DFT results

1. Co2 Ge1 N1 Sr1 (space group #63), neutral Co-on-Ge antisite defect, 30-atom cell, from the pure elements: DFT-PBEsol formation energy 2.61 eV
2. Ag2TeSe4 (space group Pbam), P substituting for Se (2-fold site), 1 in 16: DFT-r2SCAN (remark: doubtful: the cells may differ in a second way, such as a distortion that only some of them made, so their differences needn't come from the stated change) average DOS within approximately ±0.4 eV of the Fermi level 0.377 states/eV per atom
3. Ag1 V1 Zr1 (space group #129), (101) slab, 11.8 Å film: DFT-r2SCAN E_vac − E_F 3.92 eV
4. chromium diarsenide (CrAs2) (space group #12), (110) slab, 8.8 Å film: DFT (LDA) (remark: doubtful: it includes the strain energy of another functional's geometry) surface formation energy 1.36 J m⁻²
5. P4 S1 Y5, (100) film, about 9 Å thick ({310} on the underlying cubic axes): MS1 E_vac − E_F 3.24 eV
6. gamma-indium monoselenide (space group #160), Li substituting for In (site 2 of 2), 1 in 14: HSE06+D3(BJ) (remark: doubtful) calculated E_LUMO − E_HOMO 0.123 eV
7. Bi1 Na1 Rb1 Tl1, (11-20) film, about 11 Å thick (on the ordered crystal's own axes): DFT-HSE06 conduction band minimum below the vacuum level 2.14 eV
8. Al1 As4 In3 (space group #38): MS-PBEl heat of formation -0.30 eV/atom
9. Ba2 Sb4 Sn2 Sr1 (space group #12): PET-OMat-S (machine-learned potential) volume per atom 36.6 Å3/atom
10. Al3 Ca2 (space group #43), (100) slab, 5.1 Å film: r²SCAN+D4 E_vac − E_F 2.69 eV
11. Al1 Mn2 Si1 (space group #123): DFT-PBEsol volume per atom 11.5 Å3/atom
12. Al1 Nb1 Ti1 W1 (space group #99): DFT-PBEsol θ_D from the mean sound velocity 381.6 K
13. Ti3Ni2 (space group P4/mmm), (110) surface, 6.3 Å film: DFT-r2SCAN average nearest-neighbor distance ⟨d_NN⟩ 2.498 Å, separation of the film's two opposite outermost atomic planes 4.440 Å, minimum interatomic distance 2.383 Å
14. Bi2 Rb2 Sc2 Se1 (space group #139): HISS average DOS within approximately ±0.4 eV of the Fermi level 0.154 states/eV per atom
15. Li1 Na1 O6 Ru2 (space group #5): N12 calculated energy band gap 0.00 eV
16. Mo1 S5 Te3 W3 (space group #8), neutral W vacancy (site 3 of 3), 24-atom cell: r²SCAN+D3(BJ) calculated E_LUMO − E_HOMO 0.131 eV